First-principles data

Calculations on a vacuum-separated HfO$_{2}$ (101) slab containing 8 cation planes and constructed from the non-centrosymmetric orthorhombic structure (space group Pca2_1) (c as the polar axis, uptake of 4 H$_{2}$O per surface plus transfer of 1 H⁺ from the positive to the negative surface, cell area 36 Å²) with PBEsol on r2SCAN+rVV10 geometries (remark: not checked against measurements; the bare film is only metastable) yield a reaction energy per cell of the bare film taking up H$_{2}$O (negative when exothermic) of -11.530 eV.
Calculations on a vacuum-separated Hf$_{0.5}$Zr$_{0.5}$O$_{2}$ (101) slab containing 8 cation planes and constructed from the non-centrosymmetric orthorhombic structure (space group Pca2_1) (polar axis along [001], Hf and Zr ordered in alternate layers, 1×2 supercell, OH⁻ and H⁺ adsorbed on the positive and negative faces respectively, 1 of each per 74 Å²) with r2SCAN on r2SCAN+rVV10 geometries (remark: not checked against measurements; includes the effect of the field from its faces' net charge; the bare film is only metastable) yield a formation energy per pair of surface charges from the clean film and H$_{2}$O (negative when energetically favoured) of -3.628 eV.
Calculations on a vacuum-separated ZrO$_{2}$ (001) slab containing 6 cation planes and constructed from the non-centrosymmetric orthorhombic structure (space group Pca2_1) (c is the polar axis, 1 O per 27 Å² exchanged for F on each surface (2 F per O), faces assigned from the as-cleaved polarization) with one-shot HSE06 on r2SCAN+rVV10 orbitals and geometries (remark: not checked against measurements; the film left that phase as it relaxed, and what it became depends on the search; rough, as the bare film leaves this phase) yield a total-energy change per oxygen atom of the bare film replaced by 2 F, with uptake of HF and release of H$_{2}$O (exothermic if negative) of -2.625 eV.